HSE06 (partly with r2SCAN force constants) + T-matrix and Boltzmann transport gives a Cd-for-C substitution in 3C-silicon carbide ([defect] = 1×10²⁰ cm⁻³, q = +4, ignoring scattering from mobile carriers) (remark: the same calculation in r2SCAN missed its lab check on dopants that give free carriers; the defect's scattering is probably a little low; from a small supercell, whose images affect the defect strongly; rough, as an atom is too loosely held to be harmonic) a lattice thermal conductivity at 300 K with a boundary scattering length of 20 nm of 28.4 W/m-K, a lattice thermal conductivity at 300 K with a boundary scattering length of 100 nm of 61.9 W/m-K and a lattice thermal conductivity at 300 K with a boundary scattering length of 1000 nm of 113 W/m-K.